1. Al(C2H5)2(CH3) on Al-terminated Al3Ti(110): rev-vdW-DF2 (remark: some starts fell apart, so it may be short-lived) adsorption-induced change in zero-point energy 0.01 eV, q_ads (Bader) -1.15 e, work-function difference between the surface with and without the adsorbate, one adsorbate per 1.4 nm² -0.33 eV, highest adsorbate normal-mode frequency (harmonic approximation) 2997 1/cm
2. Ir(C2H4)2(acac) adsorbed on the Ir(211) surface, acac: acetylacetonate: rev-vdW-DF2 adsorption-induced change in zero-point energy -0.09 eV, q_ads (Bader) -0.16 e, work-function difference between the surface with and without the adsorbate, one adsorbate per 1.82 nm² -1.04 eV, highest adsorbate normal-mode frequency (harmonic approximation) 3103 1/cm
3. Zn(C2H5)(hfac)* on Cu(111), hfac: hexafluoroacetylacetonate: rev-vdW-DF2 adsorption-induced change in zero-point energy -0.04 eV, q_ads (Bader) -0.24 e, work-function difference between the surface with and without the adsorbate, one adsorbate per 1.41 nm² 0.12 eV, highest adsorbate normal-mode frequency (harmonic approximation) 3134 1/cm
4. adsorbed HCp on the (110) surface of CoAl terminated by both aluminum and cobalt: rev-vdW-DF2 adsorption-induced change in zero-point energy 0.03 eV, q_ads (Bader) -0.79 e, work-function difference between the surface with and without the adsorbate, one adsorbate per 0.91 nm² -0.87 eV, highest adsorbate normal-mode frequency (harmonic approximation) 3049 1/cm
5. AlH2(Me-amd) adsorbed on Al/Ir-terminated IrAl(110), Me-amd: N,N'-dimethylacetamidinate: rev-vdW-DF2 (remark: a bond is so stretched that an adsorbate may be little more than its pieces) adsorption-induced change in zero-point energy 0.03 eV, q_ads (Bader) 0.96 e, work-function difference between the surface with and without the adsorbate, one adsorbate per 1.02 nm² -1.86 eV, highest adsorbate normal-mode frequency (harmonic approximation) 3059 1/cm
6. surface-bound Si2H6 on (210)-oriented TiSi (silicon termination, axial lengths b < c < a): rev-vdW-DF2 (remark: an adsorbate has partly split) adsorption-induced change in zero-point energy 0.05 eV, q_ads (Bader) -0.78 e, work-function difference between the surface with and without the adsorbate, one adsorbate per 0.97 nm² 0.37 eV, highest adsorbate normal-mode frequency (harmonic approximation) 2078 1/cm
7. PhEt adsorbed on Ru(10-11), PhEt: ethylbenzene: rev-vdW-DF2 adsorption-induced change in zero-point energy -0.11 eV, q_ads (Bader) -0.54 e, work-function difference between the surface with and without the adsorbate, one adsorbate per 0.93 nm² -1.16 eV, highest adsorbate normal-mode frequency (harmonic approximation) 3062 1/cm
8. SiCl3F adsorbate on the silicon-terminated (112) face of tetragonal-phase WSi2: rev-vdW-DF2 adsorption-induced change in zero-point energy 0.02 eV, q_ads (Bader) -0.04 e, work-function difference between the surface with and without the adsorbate, one adsorbate per 1.24 nm² 0.08 eV, highest adsorbate normal-mode frequency (harmonic approximation) 899 1/cm
9. Hacac adsorbed on Si-terminated CoSi2(111), Hacac: acetylacetone (enol): rev-vdW-DF2 adsorption-induced change in zero-point energy 0.02 eV, q_ads (Bader) -0.99 e, work-function difference between the surface with and without the adsorbate, one adsorbate per 1.12 nm² -0.85 eV, highest adsorbate normal-mode frequency (harmonic approximation) 3043 1/cm
10. AlH2Cl_ads on tungsten (110): rev-vdW-DF2 (remark: some starts fell apart, so it may be short-lived) adsorption-induced change in zero-point energy 0.05 eV, q_ads (Bader) -0.23 e, work-function difference between the surface with and without the adsorbate, one adsorbate per 1.14 nm² 0.39 eV, highest adsorbate normal-mode frequency (harmonic approximation) 1570 1/cm
11. CF3CHCHC(CF3)O adsorbed on Al-terminated theta-CuAl2(001): rev-vdW-DF2 adsorption-induced change in zero-point energy -0.02 eV, q_ads (Bader) -2.92 e, work-function difference between the surface with and without the adsorbate, one adsorbate per 1.83 nm² 0.77 eV, highest adsorbate normal-mode frequency (harmonic approximation) 2967 1/cm
12. Al(N(CH3)2)2Cp adsorbed on Al/Rh-terminated RhAl(110): rev-vdW-DF2 (remark: some starts fell apart, so it may be short-lived) adsorption-induced change in zero-point energy 0.05 eV, q_ads (Bader) -0.12 e, work-function difference between the surface with and without the adsorbate, one adsorbate per 1.77 nm² -1.10 eV, highest adsorbate normal-mode frequency (harmonic approximation) 3101 1/cm